Calculated properties

crystal	system	method	remark	result
amorphous InGaZnO4 of low density (4.75 g/cm³)	In atom (bonded to 5 O at 2.07 to 2.17 Å), defect-free, quenched sample 5	LAK on r²SCAN geometries	such values missed their lab check, which had only other elements; a learned potential made the glass	quadrupole coupling C_Q of ¹¹⁵In 111 MHz
a-In-Zn-O (cation ratio In:Zn = 1:1)	In atom (bonded to 6 O; 3.91 Å from the defect) at an O vacancy holding two H (charge 0; as two H on metals; the missing O was bonded to 4 In; nearest metals In at 2.1 Å, In at 2.2 Å, In at 2.2 Å, In at 2.3 Å and Zn at 3.5 Å)	HSE06 on r²SCAN geometries	such values missed their lab check, which had only other elements; a learned potential made the glass	quadrupole coupling C_Q of ¹¹⁵In 211 MHz
a-In–Ga–Zn–O with cation ratio In:Ga:Zn = 2:1:1	In atom (bonded to 4 O; 3.84 Å from the defect) at an O vacancy (charge 0; the missing O was bonded to 3 In; nearest metals In at 1.7 Å, In at 1.9 Å, In at 2.3 Å, In at 3.1 Å and Ga at 3.3 Å)	LAK on r²SCAN geometries	such values missed their lab check, which had only other elements; a learned potential made the glass	quadrupole coupling C_Q of ¹¹⁵In 160 MHz
a-In–Ga–Zn–O with cation ratio In:Ga:Zn = 4:2:3	In atom (bonded to 5 O; 3.49 Å from the defect) at an O vacancy holding one H (charge +1; as H on metal; the missing O was bonded to 3 In and 1 Zn; nearest metals In at 2.1 Å, In at 2.3 Å, Zn at 2.4 Å, In at 2.7 Å and Zn at 3.1 Å)	HSE06 on r²SCAN geometries	such values missed their lab check, which had only other elements; a learned potential made the glass	quadrupole coupling C_Q of ¹¹⁵In 143 MHz
a-In-Ga-O (cation ratio In:Ga = 3:1)	In atom (neighbours O at 2.13, 2.16, 2.17, 2.19 and 2.34 Å; H at 1.89 Å; nearest metal Ga at 3.24 Å; 1.89 Å from the defect) at interstitial H (charge -1; as H on metal; nearest metals In at 1.9 Å, In at 2.0 Å, Ga at 2.8 Å, Ga at 3.2 Å and In at 3.4 Å)	LAK on r²SCAN geometries	such values missed their lab check, which had only other elements; a learned potential made the glass; usually not the lowest form at this charge	quadrupole coupling C_Q of ¹¹⁵In 159 MHz; field-gradient asymmetry η 0.47
a-In–Ga–Zn–O with cation ratio In:Ga:Zn = 4:1:1	In atom (bonded to 6 O; 2.93 Å from the defect) at an O vacancy holding two H (charge +2; as one H on metal and a hydroxyl; the missing O was bonded to 3 In and 1 Ga; nearest metals In at 2.2 Å, In at 2.2 Å, In at 2.3 Å, Ga at 2.4 Å and In at 3.1 Å)	r2SCAN	such values missed their lab check, which had only other elements; a learned potential made the glass	quadrupole coupling C_Q of ¹¹⁵In 219 MHz; field-gradient asymmetry η 0.81
In2O3 in the amorphous state	In atom (with a share of the trapped electrons; neighbours O at 2.16, 2.20, 2.27 and 2.33 Å; nearest metal In at 2.85 Å; 4.42 Å from the defect) at interstitial H (charge -1; as a hydroxyl; nearest metals In at 2.2 Å, In at 2.4 Å, In at 2.5 Å, In at 3.0 Å and In at 3.4 Å)	r2SCAN	such values missed their lab check, which had only other elements; a learned potential made the glass; it may ionize in a larger cell; metals trap two of the electrons, and in HSE06 such forms are almost never as stable as charge +1	quadrupole coupling C_Q of ¹¹⁵In -195 MHz; field-gradient asymmetry η 0.36
a-In–Ga–Zn–O with cation ratio In:Ga:Zn = 3:1:2	In atom (neighbours O at 2.07, 2.09, 2.11, 2.18 and 2.21 Å; nearest metal In at 3.17 Å; 2.94 Å from the defect) at interstitial H (charge +1; as a hydroxyl; nearest metals Zn at 2.2 Å, Ga at 2.5 Å, In at 2.6 Å, In at 2.9 Å and In at 2.9 Å)	r2SCAN	such values missed their lab check, which had only other elements; a learned potential made the glass	quadrupole coupling C_Q of ¹¹⁵In 269 MHz; field-gradient asymmetry η 0.43